Simulation summary

PBEsol gives VPtGa (F$\bar{4}$3m, #216) a ν (Hill average) of 0.349, a longitudinal wave speed c$_L$ in a polycrystal of 4.898 km s⁻¹, a transverse sound velocity v$_t$ of the polycrystalline aggregate of 2.360 km s⁻¹ and a Debye temperature from elastic constants of 310.7 K.